We ran MACE-MPA-0 (machine-learned potential) on orthorhombic Na2Be2AsP [Imma, #74] and found that its Voigt–Reuss–Hill shear modulus is 31.22 GPa, its modulus of elasticity (Hill average) is 77.09 GPa, its maximum zone-centre vibrational frequency of the computational cell is 535.4 cm-1, its energy relative to the composition-weighted average of NaBeP and NaBeAs in their P4/nmm forms is 1.912 meV atom⁻¹, its Voigt-Reuss-Hill Poisson ratio ν_VRH is 0.235 and its aggregate compressional wave velocity VP is 5.651 km/s.